| Crystal | Space group | Case | Theory | Shortest Ce–O interatomic distance [Å] | Ce–O stretching force constant for the nearest O atom [eV/Å²] | 2nd to 4th shortest Ce–O interatomic distance [Å] | Radial force constant k_r between Ce and each of the 2nd to 4th closest neighbouring O atoms [eV/Å²] | 5th shortest Ce–O interatomic distance [Å] | Ce–O stretching force constant for the 5th nearest O atom [eV/Å²] |
|---|---|---|---|---|---|---|---|---|---|
| ZnInGaO4 | R3m | Ce on Zn's site, ordered model, charge +2 | r2SCAN | 2.10 | 10.2 | 2.14 | 9.7 | 2.45 | 2.6 |